First-principles data

With MACE-MPA-0 (machine-learned potential), we obtain for InGa2AlO6 (space group R3) (-2% uniaxial strain along [0001]) a V/N of 10.2 Å^3/atom.

Calculations on TiTaNi2Al4 (space group No. 25) (+1.5% shear strain between [001] and [010]) with revTPSS yield a N(E_F) of 0.647 states/eV per atom.